hybrid DFT (HSE06) run on C vacancy near the SiO2/4H-SiC(1-100) interface, 3.8 Å past interface 2 into 4H-SiC, position bonded to 4 silicon atoms (remark: one site in one model; this method missed its lab check) finished: effective correlation energy U for defect charge q = +1 = 0.14 eV, effective correlation energy U for defect charge q = 0 = 1.16 eV, effective correlation energy U for defect charge q = -1 = 0.02 eV
TASK run on O_i near the interfaces of HfO2 with a SiO2 interlayer on Si(001), 0.6 Å into Si, measured from interface 1, the upper (001) Si face in contact with SiO2, 2 Si bonds (q = 0), 2 Si bonds (q = -2) (remark: one site in one model; its rebonding leaves an atom further out short of a bond; the defect moves or rebonds away from this site; not converged with the cell's size; its depth differs with its charge; the same calculation in HSE06 missed its lab check) finished: effective correlation energy U for defect charge q = -1 = -2.05 eV
hybrid DFT (HSE06) run on As vacancy near the As-terminated In0.5Ga0.5As(001)/Al2O3 interface, 9.7 Å into the In0.5Ga0.5As from interface 1, the upper As-terminated (001) face of In0.5Ga0.5As against Al2O3, site bonded to 2 Ga + 2 In (remark: one site in one model; the defect moves or rebonds away from this site; not converged with the cell's size; this method missed its lab check) finished: effective correlation energy U for defect charge q = -2 = -0.29 eV
TASK run on a Ga vacancy near the interface of SiO2 on the polar faces of GaN, 5.9 Å into the GaN from interface 1, the Ga face, (0001), of GaN against SiO2, at a site bonded to 4 N (remark: one site in one model; the defect moves or rebonds away from this site; not converged with the cell's size; an unsure charge correction; the same calculation in HSE06 missed its lab check) finished: effective correlation energy U for defect charge q = +3 = 0.98 eV
TASK run on H_i near the Si3N4/GaN(1-100) interface, d = 1.3 Å from interface 2 into a-Si3N4, bonding: 1 N (q = +1), 1 Si (q = -1) (remark: one site in one model; the H stays a proton, with its electrons on the stack's own atoms; its depth differs with its charge; the same calculation in HSE06 missed its lab check) finished: effective correlation energy U for defect charge q = 0 = -3.06 eV
HISS run on O interstitial near the o-Hf0.5Zr0.5O2(100)/a-SiO2 interface, 1.2 Å from interface 1 on the a-SiO2 side, q = +2: 1 O + 1 Si neighbours, q = -2: 1 Hf + 1 Si neighbours (remark: one site in one model; includes a wider rearrangement of the stack; the defect moves or rebonds away from this site; its depth differs with its charge; the same calculation in HSE06 missed its lab check) finished: effective correlation energy U for defect charge q = +1 = 1.14 eV, effective correlation energy U for defect charge q = 0 = 0.95 eV